Simulation summary

| Formula | Symmetry | System | Functional | Formation energy E_f [eV] |
|---|---|---|---|---|
| Si2(CN2)N2 | Aea2, No. 41 | neutral missing Si atom (V_Si), Si-rich limit | DFT (r2SCAN) | 9.63 |
| Ba2Mg2As2S | R-3m, No. 166 | neutral missing S atom (V_S), S-rich limit | r2SCAN+rVV10 | 5.10 |
| EuB2O4 | C2/c, No. 15 | neutral missing B atom (V_B), B-rich limit | DFT (r2SCAN) | 0.74 |
| Li2MgMnSc2O6 | Fddd, No. 70 | neutral missing O atom (V_O), O-rich limit | r2SCAN+U | 6.98 |